First-principles data

1. Ba4Bi2O (I4mm), at 300 K: r2SCAN+rVV10 median mean free path (MFP) of heat-conducting phonons 15 nm, median heat-carrier speed 1.5 km/s, median lifetime of heat-carrying phonons 10 ps